Simulation summary

Calculations on Te vacancy in BaW2TeO9 (space group P21) (in the growth that favours it most) with r2SCAN with HSE06 band edges yield a formation energy with the Fermi level at midgap of 4.24 eV.